First-principles data

Calculations on orthorhombic TiZrGe₂O₈ (Immm) with r2SCAN (remark: doubtful: the cell and its end members may not have kept one structure) yield an energy of mixing ΔE_mix (reference states: TiGeO₄ and ZrGeO₄, both in space group Cmmm) of 7.320 meV/atom.